First-principles data

[PBEsol] MnFe2ZnN (P4/mmm), Co substituting for Fe, 1 in 12: density of states within about 0.4 eV of the Fermi level = 0.868 states/eV per atom, spin polarisation near the Fermi level = -14.97 %, net spin moment of the cell = 22.75 μB, largest spin moment on one atom = 1.356 μB
[HSE06] ordered Rb0.6Li0.4I (Immm, #71), Se_{I} (4-fold site), site fraction 1/25: lattice constant a = 4.588 Å, lattice constant b = 6.302 Å, lattice constant c = 27.10 Å, mean distance from the doped site to its 4 nearest neighbours = 2.667 Å, change in volume per atom = -0.187 %
[HSE06] (100) Cu2Au5 surface (C2/c, #15), 12.6 Å thick film: work function = 4.7 eV
[LDA] V3B2 (P4/mbm, #127), Sc_{V} (12-fold site), site fraction 1/18: density of states within about 0.4 eV of the Fermi level = 0.482 states/eV per atom
[HISS] GaAl3N3As (P3m1), neutral N vacancy (next to 1 Al and 3 Ga), 32-atom cell: density of states within about 0.4 eV of the Fermi level = 0.096 states/eV per atom
[PET-OMat-S (machine-learned potential)] Zn3CuAg2 (Cmmm, #65): lowest optical phonon at the zone centre (negative if imaginary) = 32.31 cm⁻¹
[PBEsol] ordered In0.75Ga0.25Te0.125Se0.875, Vac_{In}^{0} (site 3 of 6) in a sheet, 32-atom host supercell, chemical potentials taken from the elemental phases: formation energy = 2.0 eV
[r2SCAN] (10-10) Au2U surface (P6/mmm, #191), 4.1 Å thick film (remark: not the ground state; doubtful: it includes the strain energy of another functional's geometry): surface energy = 1.3 J/m²
[r2SCAN] (010) W3B surface (Cmcm, #63), 9.2 Å thick film: work function = 5.0 eV
[PBEsol] GaZn4Au (P4/mmm, #123), Ge_{Ga}, site fraction 1/4 (remark: doubtful): substitution energy = 0.3 eV
[MACE-MPA-0 (machine-learned potential)] YLuSc2InN5 (C2): shear modulus (Hill average) = 128.7 GPa, Young's modulus (Hill average) = 312.1 GPa, highest zone-centre vibration of the computed cell = 600.2 cm⁻¹, energy of mixing from Y2Sc2InN5 and Lu2Sc2InN5 in the C2 structure = 2.337 meV/atom, Poisson's ratio (Hill average) = 0.212, longitudinal speed of sound in a polycrystal = 7.089 km/s
[vdW-DF3-opt2] Zr3GaN (Cmcm), (110) surface, 12.9 Å film: density of states within about 0.2 eV of the Fermi level = 0.794 states/eV per atom
[PBEsol] (110) MoZrO4 surface (I41/amd, #141), 5.3 Å thick film: surface energy = 1.7 J/m²
[PBEsol] Ag3Pt (I4/mmm, #139): bulk modulus = 153 GPa
[HSE06] (100) PdGeBi surface (C2/m, #12), 17.5 Å thick film: density of states within about 0.2 eV of the Fermi level = 0.316 states/eV per atom
[PET-OMat-S (machine-learned potential)] (001) HfBa2S2Se2 surface (I4/mmm, #139), 16.2 Å thick film: surface energy = 0.2 J/m²